Calculated properties

When interstitial Ag in amorphous In2O3 (ensemble mean over amorphous models, lowest-energy site in each) is calculated with r²SCAN (remark: not checked against measurements; a learned potential made the glass), the trap level E_t − E_v (+/2+) is 0.46 eV.

We ran r2SCAN molecular dynamics on one impact of a neutral 50 eV Ar atom on free sheet of graphene (incident at 75° from the normal, on a line that passes 1.77 Å from C at the top and 1.39 Å from C at the top, slab at 0 K, depths below the host's highest atom, negative above it) (remark: one trajectory, not a mean) and found that its E_kin of the projectile at 0.8 fs is 50.03 eV, its E_kin of the projectile at 5 fs is 50.03 eV, its E_kin of the projectile at 9.2 fs is 50.01 eV, its E_kin of the projectile at 13.4 fs is 49.96 eV, its E_kin of the projectile at 17.6 fs is 49.88 eV and its E_kin of the projectile at 21.8 fs is 49.70 eV.

We ran r²SCAN on a Zn atom (bonded to 4 O; 2.77 Å from the defect) at an O vacancy (charge +2; the missing O was bonded to 1 Ga and 3 Zn; nearest metals Ga at 2.1 Å, Zn at 2.7 Å, Zn at 2.8 Å, Zn at 2.9 Å and Ga at 3.2 Å) in amorphous gallium zinc oxide with an atomic Ga:Zn ratio of 1:1 (remark: such values missed their lab check; a learned potential made the glass; includes a lasting rearrangement of the glass) and found that its ⁶⁷Zn NMR quadrupolar coupling parameter C_Q is -17.9 MHz and its asymmetry η_Q of the quadrupole coupling tensor is 0.73.

When a C atom (bonded to 3 H and N; one of 3 alike) of intact adsorbed AlH3(NMe3) on uncovered (110) face of molybdenum (0.89 nm⁻² coverage) is calculated with PBEsol ΔSCF on r2SCAN+rVV10 geometries (remark: not checked against measurements; at best metastable, as a reacted form is lower; the hole is probably overscreened in this small cell; a charge-transfer final state, so the main line may lie higher), the core-level C 1s binding-energy shift (relative to C bonded to 3 H and N in gaseous AlH3(NMe3), after adding the adsorbate-free surface's work function) is 0.02 eV.

We ran r²SCAN on polar orthorhombic (Pca21) ZrO2 with Ti on 12.5% of the cation sites ((111) film at -2% biaxial strain, one quasi-random Zr28Ti4O64 cell, lowest unconstrained path found for polarization reversal in 32 formula units) (remark: not checked against measurements) and found that its transition-state energy for polarization switching, relative to the initial polar state is 19.9 meV per formula unit.

When perovskite (SrZrO3)_8 containing 1 Sr-site La and 1 O-site N (most stable configuration found, fully relaxed, Pm symmetry, pseudocubic a ≤ b ≤ c, clamped single-domain values at 0 K) is calculated with r2SCAN+rVV10 with PBEsol's Born charges and ε∞ (remark: this method missed its lab check; the cell is polar, so this may be a frozen ferroelectric's response), the mean static dielectric constant ε_0 is 36.2, the static dielectric constant along a is 35.5, the ε_b(0) is 34.7 and the c-axis static κ is 38.5.

When the gas-phase reaction InH3(py) → InH3 + pyridine (py: pyridine) is calculated with a collision-limit estimate on ωB97M(2)//PBE0-D3(BJ) (remark: not checked against measurements), the log10 of an upper bound on the high-pressure rate constant in s⁻¹ at 200 °C is 7.4, the log10 of an upper bound on the high-pressure rate constant in s⁻¹ at 300 °C is 9.1 and the log10 of an upper bound on the high-pressure rate constant in s⁻¹ at 400 °C is 10.2.

We ran HSE on the Ba_Al defect in yttrium aluminum garnet (Al5O12Y3) (Wyckoff position 24d, coordinated by 4 O at an average distance of 1.77 Å) (remark: this charge state isn't settled) and found that its nearest-neighbour Ba–O distance, charge state +3 is 2.34 Å, its magnitude of the Ba displacement from its lattice site for defect charge +3 is 0.61 Å, its nearest-neighbour Ba–O distance, charge state +1 is 2.32 Å, its magnitude of the Ba displacement from its lattice site for defect charge +1 is 0.69 Å, its nearest-neighbour Ba–O distance, charge state -1 is 2.28 Å and its magnitude of the Ba displacement from its lattice site for defect charge -1 is 0.02 Å.

We ran DD-PBE0 + transition-state theory with r2SCAN prefactors on interstitial H in a-InGaZnO4 at a reduced density of 5.24 g/cm³ (model 2 (168 atoms/cell)) (remark: a learned potential made the glass; the activation energy is too high, to judge by measurements) and found that its log10 of the effective defect diffusivity in cm²/s at 100 °C, Fermi level at the conduction band minimum, including trapping at charge -1 is -16.9, its log10 of the effective defect diffusivity in cm²/s at 200 °C, Fermi level at the conduction band minimum, including trapping at charge -1 is -13.5, its log10 of the effective defect diffusivity in cm²/s at 300 °C, Fermi level at the conduction band minimum, including trapping at charge -1 is -11.3 and its log10 of the effective defect diffusivity in cm²/s at 400 °C, Fermi level at the conduction band minimum, including trapping at charge -1 is -9.9.

When a C atom (in C4H13N2Si; bonded to 3 H and N; 2.2 Å above the adsorbate-free surface's top heavy atom) of the adsorbed product of the step O-H* + SiH(NMe2)3 → O-SiH(NMe2)2* + HNMe2 on TiO2(001) (anatase, hydroxylated, terminal OH at 4.7 nm⁻²) (0.78 nm⁻² coverage) is calculated with HSE06 ΔSCF on r2SCAN+rVV10 geometries (remark: its lab check passed, but had no case like this; the real surface's full reconstruction is left out; the product may have lower forms), the E_B(C 1s) (adsorbate-free surface E_vac = 0, calibrated to one experimental line) is 290.78 eV.

We ran DD-PBE0 on HSE06 geometries on the Ru_Zr defect in monoclinic O2Zr (charge +1, spin 3/2, about C1 symmetry, nucleus: O with 1 Ru at 2.04 Å and 3 Zr at 2.19 to 2.34 Å, 2.04 Å from the atom with the most spin) and found that its Fermi contact hyperfine coupling a_iso of ¹⁷O is -3.92 MHz, its electron–nuclear dipolar coupling constant T for ¹⁷O (A∥ = A_iso + 2T) is 2.89 MHz, its electric quadrupole interaction constant eQV_zz/h of O-17 is -3.41 MHz and its spin-up minus spin-down electron count in the atom's Voronoi cell is 0.084 electrons.

When HF2⁻-induced Si-H bond rupture in the SiH(GeH3)2-H cluster of SiGe, with NH4⁺, in water (3 additional explicit water molecules, 1 M preassociated etchant, associative pathway) is calculated with B3LYP-D4/C-PCM (remark: this method missed its lab check), the G(top) − G(bottom) at 25 °C for the two points that set the ωB97M-V barrier is 99.2 kJ mol⁻¹.